{"compound": "Be2HgZn3S6", "space_group": "#5", "system": "(100) surface, film 5.6 angstroms in thickness", "method": "r2SCAN meta-GGA", "surface energy γ [J/m2]": 0.59}
{"compound": "Ag9Cu", "space_group": "#123", "system": "(101) surface, film 11.3 angstroms in thickness", "method": "r2SCAN meta-GGA", "surface energy γ [J/m2]": 1.12}
{"compound": "YGe", "space_group": "Pnma", "system": "(100) surface, 7.9 Å film", "method": "r2SCAN meta-GGA", "surface energy γ [J/m2]": 1.63}
{"compound": "ScS", "space_group": "P63/mmc", "system": "(10-10) surface, 9.2 Å film", "method": "rev-vdW-DF2", "remark": "doubtful: it includes the strain energy of another functional's geometry", "surface energy γ [J/m2]": 1.15}
{"compound": "Ba2PdPH", "space_group": "P21/m", "system": "(010) surface, 4.4 Å film", "method": "HSE06 hybrid DFT", "surface energy γ [J/m2]": 0.49}
{"compound": "Cd4HgTe5", "space_group": "Cm", "system": "(010) surface, 9.2 Å film", "method": "vdW-DF3-opt2", "remark": "doubtful: it includes the strain energy of another functional's geometry", "surface energy γ [J/m2]": 0.31}
{"compound": "AgInBi", "space_group": "Immm", "system": "(001) surface, 11.7 Å film", "method": "HSE06 hybrid DFT", "remark": "doubtful: it includes the strain energy of another functional's geometry", "surface energy γ [J/m2]": 0.61}
{"compound": "ordered BaSe0.8Te0.2", "space_group": "#71", "system": "(100) surface, film 9.4 angstroms in thickness", "method": "DFT (PBEsol)", "surface energy γ [J/m2]": 0.61}
{"compound": "MgRuNiGa", "space_group": "#216", "system": "(110) surface, film 4.2 angstroms in thickness", "method": "optB86b-vdW", "remark": "doubtful: it includes the strain energy of another functional's geometry", "surface energy γ [J/m2]": 1.61}
{"compound": "Y2SbTe", "space_group": "#123", "system": "(110) surface, film 12.2 angstroms in thickness", "method": "r2SCAN+SOC", "remark": "doubtful: it includes the strain energy of another functional's geometry", "surface energy γ [J/m2]": 0.49}
{"compound": "Ti5Ta", "space_group": "#189", "system": "(10-10) surface, film 17.4 angstroms in thickness", "method": "r2SCAN meta-GGA", "remark": "doubtful: it includes the strain energy of another functional's geometry", "surface energy γ [J/m2]": 1.92}
{"compound": "RbKCaH4", "space_group": "#107", "system": "(100) surface, film 8.8 angstroms in thickness", "method": "PET-OMAD-S (machine-learned potential)", "surface energy γ [J/m2]": 0.28}